(11-20)-oriented AgLaO2 surface (space group R-3m, No. 166), 7.6 Å thin film / HSE06@PBE / conduction band minimum below the vacuum level 1.4 eV